amorphous multicomponent oxide with In, Ga and Zn cations in a mole ratio of 2:1:3, 12 O atoms (those within 4 Å of the defect) at an O vacancy (charge 0; the missing O was bonded to 2 In and 2 Zn; nearest metals In at 1.3 Å, Zn at 2.1 Å, In at 2.4 Å, Zn at 3.1 Å and Zn at 3.1 Å) by r2SCAN (remark: not checked against measurements; a learned potential made the glass) → average initial-state O 1s core-level binding energy shift relative to the same atoms in the defect-free structure 0.08 eV